GGA-PBEsol run on barium palladium antimonide BaPd2Sb2 [I4/mmm, No. 139], +1.2% uniaxial strain along [100] finished: density of states within about 0.2 eV of the Fermi level = 0.410 states/eV per atom, energy relative to the unstrained cell = 1.080 meV/atom, uniaxial stress, positive in tension = 1.191 GPa
HSE06 run on Fe [R-3m, No. 166] finished: density of states within about 0.2 eV of the Fermi level = 0.851 states/eV per atom, mean Fermi velocity = 4.540 10⁵ m/s
r²SCAN run on Au4AgCuAl2 intermetallic [R-3m, No. 166] finished: density of states within about 0.2 eV of the Fermi level = 0.243 states/eV per atom
HSE06 run on B3AlN3As [Pmm2, No. 25] finished: density of states within about 0.2 eV of the Fermi level = 0.067 states/eV per atom
GGA-PBEsol run on manganese cadmium gallium carbide Mn4CdGaC2 [P-6m2, No. 187], on the lattice of Mn4ZnGaC2 finished: density of states within about 0.2 eV of the Fermi level = 0.579 states/eV per atom, spin polarisation near the Fermi level = -22.70 %, largest spin moment on one atom = 1.946 μB
r²SCAN run on KOsO3 [Pm-3m] finished: density of states within about 0.2 eV of the Fermi level = 0.581 states/eV per atom, shear modulus (Hill average) = 115.0 GPa, Young's modulus (Hill average) = 293.4 GPa, elastic constant C11 = 406.5 GPa, elastic constant C12 = 124.7 GPa, elastic constant C44 = 100.3 GPa
MVS run on PtAgF6 [R-3], at 12 GPa finished: density of states within about 0.2 eV of the Fermi level = 0.972 states/eV per atom
r²SCAN run on NbPt intermetallic [P4/nmm, No. 129], on the lattice of NbCu finished: density of states within about 0.2 eV of the Fermi level = 0.574 states/eV per atom, shear modulus (Hill average) = 85.78 GPa, Young's modulus (Hill average) = 238.0 GPa, elastic constant C11 = 405.0 GPa, elastic constant C12 = 377.9 GPa, elastic constant C13 = 261.0 GPa
revTPSS run on Zr2Sn intermetallic [I4/mcm, No. 140] finished: density of states within about 0.2 eV of the Fermi level = 0.520 states/eV per atom
PBEsol+SOC run on chromium manganese gold nitride CrMn2AuN [P4/mmm, No. 123] finished: density of states within about 0.2 eV of the Fermi level = 1.010 states/eV per atom, largest spin moment on one atom = 3.029 μB, largest orbital moment on one atom, in size = 0.038 μB
r2SCAN-L run on titanium ruthenium nickel silicide TiRuNi2Si5 [P3m1, No. 156] finished: density of states within about 0.2 eV of the Fermi level = 0.303 states/eV per atom
LDA run on LaNi4Sb2 [R-3m] finished: density of states within about 0.2 eV of the Fermi level = 0.723 states/eV per atom
GGA-PBEsol run on TaHf2Cr4Mo intermetallic [Pmmm, No. 47] finished: density of states within about 0.2 eV of the Fermi level = 1.123 states/eV per atom, shear modulus (Hill average) = 53.06 GPa, Young's modulus (Hill average) = 145.9 GPa, Poisson's ratio (Hill average) = 0.375, longitudinal speed of sound in a polycrystal = 4.734 km/s, transverse speed of sound in a polycrystal = 2.118 km/s
GGA-PBEsol run on platinum indium germanide Pt6InGe [Fmmm, No. 69] finished: density of states within about 0.2 eV of the Fermi level = 0.618 states/eV per atom
r²SCAN run on Hf3Ge2 [P4/mbm], +2.25% shear strain between [001] and [110] finished: density of states within about 0.2 eV of the Fermi level = 0.611 states/eV per atom, energy relative to the unstrained cell = 3.233 meV/atom, shear stress = 2.455 GPa
r²SCAN run on AlB2-type ZrB2 [P6/mmm], -3% uniaxial strain along [1-100], other dimensions held finished: density of states within about 0.2 eV of the Fermi level = 0.095 states/eV per atom, energy relative to the unstrained cell = 17.72 meV/atom, uniaxial stress, positive in tension = -19.07 GPa